With r²SCAN, we obtain for the CuSe2 (1 0 0) surface (Pnnm) (thickness t = 12.7 Å) a work function φ of 5.23 eV.